DFT results

Within HSE06, Be on C's site in 3C-SiC (F-43m) is found to have a d_min(Be–C), q = +4 of 1.82 Å, an off-centre displacement of the Be atom at charge +4 of 1.90 Å, a d_min(Be–C), q = +3 of 1.82 Å, an off-centre displacement of the Be atom at charge +3 of 1.90 Å, a d_min(Be–C), q = +2 of 1.82 Å and an off-centre displacement of the Be atom at charge +2 of 1.88 Å.